[r2SCAN+rVV10] InGa3S4 [Cmce, orthorhombic]: modulus of elasticity in shear = 20 GPa, modulus of elasticity = 51 GPa
[DFT-r2SCAN] Ba6IrAu [C2, monoclinic]: modulus of elasticity in shear = 6 GPa, modulus of elasticity = 14 GPa
[r2SCAN+U] V2P2O7 [C2/c, monoclinic]: modulus of elasticity in shear = 66 GPa, modulus of elasticity = 169 GPa
[r2SCAN+rVV10] Rb2GeCl6 [Fm-3m]: modulus of elasticity in shear = 10 GPa, modulus of elasticity = 26 GPa
[r2SCAN+rVV10] V2WSe3S3 [P63cm, hexagonal]: modulus of elasticity in shear = 29 GPa, modulus of elasticity = 72 GPa
[r2SCAN+rVV10] InGaSe3 [R3m]: modulus of elasticity in shear = 20 GPa, modulus of elasticity = 51 GPa
[DFT-r2SCAN] MoRe3Os4 [P-6m2, hexagonal]: modulus of elasticity in shear = 226 GPa, modulus of elasticity = 570 GPa
[DFT-r2SCAN] WTe7O24 [R-3, rhombohedral]: modulus of elasticity in shear = 115 GPa, modulus of elasticity = 254 GPa
[DFT-r2SCAN] rhombohedral KIO3 [R3m, rhombohedral]: modulus of elasticity in shear = 14.8 GPa, modulus of elasticity = 37.5 GPa
[DFT-r2SCAN] MgCuAs [P4/nmm, tetragonal]: modulus of elasticity in shear = 39 GPa, modulus of elasticity = 102 GPa
[DFT-r2SCAN] InTiS2 [P63/mmc]: modulus of elasticity in shear = 24 GPa, modulus of elasticity = 62 GPa
[r2SCAN+U] Cu3TiTa3O11 [C2, monoclinic]: modulus of elasticity in shear = 69 GPa, modulus of elasticity = 187 GPa
[DFT-PBEsol] Sc2TiNb2In [P4/mmm]: modulus of elasticity in shear = 35 GPa, modulus of elasticity = 93 GPa
[DFT-r2SCAN] IrO2 [P42/mnm, tetragonal]: modulus of elasticity in shear = 109 GPa, modulus of elasticity = 291 GPa
[DFT-r2SCAN] YSiS3 [R-3, rhombohedral]: modulus of elasticity in shear = 14 GPa, modulus of elasticity = 35 GPa
[DFT-r2SCAN] ScHf2N2 [Immm, orthorhombic]: modulus of elasticity in shear = 113 GPa, modulus of elasticity = 281 GPa
[DFT-r2SCAN] ScAlO3 [P-6m2]: modulus of elasticity in shear = 110 GPa, modulus of elasticity = 282 GPa; vs lab value: ScAlO3 (perovskite, Pnma): shear modulus 140 GPa (isotropic aggregate)
[DFT-r2SCAN] Li11O6 [P63/mmc, hexagonal]: modulus of elasticity in shear = 43 GPa, modulus of elasticity = 111 GPa
[r2SCAN+rVV10] Cs3AsTe3 [P213, cubic]: modulus of elasticity in shear = 4 GPa, modulus of elasticity = 11 GPa
[r2SCAN+D4] A7 P [R-3m, rhombohedral]: modulus of elasticity in shear = 70 GPa, modulus of elasticity = 155 GPa; vs lab value: P (white, I-43m): shear modulus 1.77 GPa, Young's modulus 4.61 GPa
[r2SCAN+rVV10] NbTe3I [P-1, triclinic]: modulus of elasticity in shear = 7.3 GPa, modulus of elasticity = 19 GPa
[r2SCAN+rVV10] BaIn4Te7 [Pmn21, orthorhombic]: modulus of elasticity in shear = 5 GPa, modulus of elasticity = 14 GPa
[DFT-r2SCAN] NiPdCu6Be [I4mm, tetragonal]: modulus of elasticity in shear = 61 GPa, modulus of elasticity = 165 GPa
[DFT-r2SCAN] MgTaN2 [P63/mmc, hexagonal]: modulus of elasticity in shear = 168 GPa, modulus of elasticity = 408 GPa
[DFT-r2SCAN] RbGdHf2O6 [Cmc21, orthorhombic]: modulus of elasticity in shear = 88 GPa, modulus of elasticity = 221 GPa
[DFT-r2SCAN] Be3Sn2P4Se [I-4m2]: modulus of elasticity in shear = 54 GPa, modulus of elasticity = 131 GPa
[DFT-r2SCAN] ScVC2 [R-3m, rhombohedral]: modulus of elasticity in shear = 165 GPa, modulus of elasticity = 401 GPa
[r2SCAN+U] Cu2Ta2Nb2O11 [C2/c, monoclinic]: modulus of elasticity in shear = 68 GPa, modulus of elasticity = 181 GPa
[DFT-r2SCAN] Hf2ZrTiN4 [R-3m, rhombohedral]: modulus of elasticity in shear = 172 GPa, modulus of elasticity = 425 GPa
[DFT-r2SCAN] Pt3Ga7 [Im-3m, cubic]: modulus of elasticity in shear = 55 GPa, modulus of elasticity = 145 GPa
[DFT-r2SCAN] Ti2TcFe [Fm-3m, cubic]: modulus of elasticity in shear = 78 GPa, modulus of elasticity = 203 GPa
[DFT-r2SCAN] TiTa2N3 [P63/mmc, hexagonal]: modulus of elasticity in shear = 210 GPa, modulus of elasticity = 520 GPa